First-principles data

Within r2SCAN meta-GGA, monoclinic GeSb3ScSnTe8 in Pm is found to have a density of 5.992 g/cm³, a mean distance to the nearest neighbour of 2.924 Å, a lattice constant a of 7.391 Å, a lattice constant b of 4.271 Å, a lattice constant c of 14.47 Å and a β of the conventional cell of 100.3 °.